Computed values

| crystal | space group | case | method | result |
|---|---|---|---|---|
| Mg2TeO5 | Cmcm | - | r²SCAN | D_calc 4.39 g/cc; energy above the convex hull of competing phases 45 meV per atom; cohesive energy of the solid 4.57 eV atom⁻¹ |
| Pt₇RuN₁₆ | No. 148 | - | r²SCAN | D_calc 12.48 g/cc; energy above the convex hull of competing phases 398 meV per atom; cohesive energy of the solid 4.73 eV atom⁻¹; D(EF) 0.27 per eV per atom |
| LiIrO₃ | No. 63 | no spin | r²SCAN | D_calc 8.15 g/cc; cohesive energy of the solid 4.63 eV atom⁻¹; D(EF) 0.539 per eV per atom |
| Rb₂(SH)Br | No. 11 | - | r²SCAN+rVV10 | D_calc 3.01 g/cc; energy above the convex hull of competing phases 14 meV per atom; cohesive energy of the solid 3.05 eV atom⁻¹ |